Calculated properties

- ZnSnS2 (C2/m): hybrid DFT (HSE06) volume 21 Å³/atom